{"compound": "ordered Sr0.5Ca1.5Zn", "space_group": "P4/mmm, tetragonal", "method": "SCAN+rVV10", "density of states within about 0.2 eV of the Fermi level [states/eV per atom]": 0.794}
{"compound": "ScTi2N2", "space_group": "Immm", "method": "LDA", "density of states within about 0.2 eV of the Fermi level [states/eV per atom]": 0.560}
{"compound": "Ti3W", "space_group": "Immm, orthorhombic", "method": "HSE", "density of states within about 0.2 eV of the Fermi level [states/eV per atom]": 0.784, "mean Fermi velocity [10⁵ m/s]": 3.698}
{"compound": "Ti4ZrN4", "space_group": "I4/m, tetragonal", "system": "-4.5% biaxial strain in the (001) plane, other dimensions held", "method": "rev-vdW-DF2", "density of states within about 0.2 eV of the Fermi level [states/eV per atom]": 0.481}
{"compound": "ZrZnGa2", "space_group": "P4/mmm, tetragonal", "method": "LDA", "density of states within about 0.2 eV of the Fermi level [states/eV per atom]": 0.259, "mean Fermi velocity [10⁵ m/s]": 8.615}
{"compound": "Hf4InPC2", "space_group": "P-6m2, hexagonal", "method": "HSE", "density of states within about 0.2 eV of the Fermi level [states/eV per atom]": 0.306}
{"compound": "CoNiIr4", "space_group": "P4/mmm", "method": "BLYP", "density of states within about 0.2 eV of the Fermi level [states/eV per atom]": 1.216, "spin polarisation near the Fermi level [%]": -2.65, "largest spin moment on one atom [μB]": 1.155}
{"compound": "W3Ge", "space_group": "Pm-3n, cubic", "system": "on the lattice of Cr3Ge", "method": "AM05", "density of states within about 0.2 eV of the Fermi level [states/eV per atom]": 0.327}
{"compound": "ordered Zr0.5Ti0.5Si", "space_group": "Pmn2_1, orthorhombic", "method": "r²SCAN", "density of states within about 0.2 eV of the Fermi level [states/eV per atom]": 0.271}
{"compound": "RbMoTeO6", "space_group": "P312, trigonal", "system": "+0.5% uniaxial strain along [0001]", "method": "GGA-PBEsol", "density of states within about 0.2 eV of the Fermi level [states/eV per atom]": 0.194, "energy relative to the unstrained cell [meV/atom]": 0.043, "uniaxial stress, positive in tension [GPa]": 0.147}
{"compound": "Y3Pd2Cu", "space_group": "P4/mmm", "method": "r²SCAN", "density of states within about 0.2 eV of the Fermi level [states/eV per atom]": 0.569, "Drude plasma energy (mean over directions) [eV]": 4.905, "Drude plasma energy (in the basal plane) [eV]": 5.268, "Drude plasma energy (along c) [eV]": 4.085, "resistivity times mean free path, ρλ (mean over directions) [10⁻¹⁶ Ω m²]": 12.30, "resistivity times mean free path, ρλ (in the basal plane) [10⁻¹⁶ Ω m²]": 10.75}
{"compound": "ScAu2Si2", "space_group": "I4/mmm, tetragonal", "method": "r²SCAN", "density of states within about 0.2 eV of the Fermi level [states/eV per atom]": 0.253}